We ran r2SCAN on the (010) surface of KLi2P in Pmmn and found that its surface energy is 0.45 J m-2.
We ran r²SCAN0 on Cs2HfF6 in P-3m1 and found that its optical dielectric constant is 2.14, its frequency of the softest optical mode at the Brillouin-zone center is 56 cm⁻¹ and its top of the phonon spectrum at Γ with the LO–TO correction applied is 595 cm⁻¹.
We ran PBEsol on Sn3NaTe4 in Cmmm, no. 65 and found that its line resistivity at 8 nm linewidth and 300 K (square cross-section) is 88.8 uOhm cm.
We ran r²SCAN+rVV10 on the (221) surface of Tl3AlCl6 in Cmc21 and found that its surface energy is 0.16 J m-2.
We ran r²SCAN+U on Ni2V4O9 in P1 and found that its formation enthalpy is -2.15 eV atom⁻¹.
We ran phonons at Γ and the response to a field (r²SCAN+rVV10) on Zn3TeS2 in Fdd2, no. 43 and found that its static dielectric constant ε_s (AMSET input) is 9.4 and its effective polar phonon energy is 37 meV.
When Sc4GeS2 in Cmcm, no. 63 is calculated with r²SCAN+rVV10, the ratio of the second-largest to the largest principal plasma energy is 0.91, the fraction of incident solar radiation absorbed by a flat surface is 52 %, the visible light transmittance of a film 10 nm thick is 37 %, the plasmonic quality factor −ε_1/ε_2 at 633 nm is 0.00, the spectral reflectance at 633 nm is 39 % and the polarization-dependent reflectance difference (633 nm) is 7 points.
When beta-sodium trioxovanadate(V) (temperature: 300) is calculated with Boltzmann equation in the hybrid HSE06, the mean phonon thermal conductivity at room temperature from Boltzmann transport with the HSE06 hybrid functional is 1.71 W/(m K), the HSE06-BTE phonon thermal conductivity at room temperature, minimised over all directions is 0.79 W/(m K), the lattice thermal conductivity anisotropy ratio κ_max/κ_min at room temperature (BTE, HSE06) is 4.00, the mean relative phonon linewidth at room temperature (BTE, HSE06) is 7.85 % and the ratio of coherences' conductivity κ_C to total lattice thermal conductivity at room temperature (Boltzmann equation, HSE06) is 23.76 %.
We ran r²SCAN+rVV10 on 18R-tin(IV) selenide in R-3m, no. 166 and found that its magnetic moment per atom is 0.00 μB/atom.
We ran r2SCAN on the (111) surface of Au4Se5S in Pmmn (remark: perhaps lowered by a distortion) and found that its surface energy is 0.07 J m-2.
We ran r2SCAN on TiPdGe in P-62m and found that its formation enthalpy is -0.70 eV atom⁻¹.
When BeCu2GeSe4 in I-4, no. 82 is calculated with r²SCAN with independent particles and HSE06's gap, the variation of the optical absorption onset with polarisation is 0.15 eV and the electronic contribution to the relative permittivity at the independent-particle level is 8.47.
We ran r²SCAN+rVV10 on CsMgAlF6 in Imma and found that its theoretical minimum direct band gap is 8.21 eV.
We ran r2SCAN on ScS2 in Immm, no. 71 and found that its atomic volume is 19.4 Å³ per atom.
When InYN2 in Pna21, no. 33 is calculated with HSE06, the formation enthalpy is -0.76 eV atom⁻¹.
We ran r²SCAN+U on MnZnSi2O6 in C2/c, no. 15 and found that its magnetic moment per atom is 0.00 μB/atom.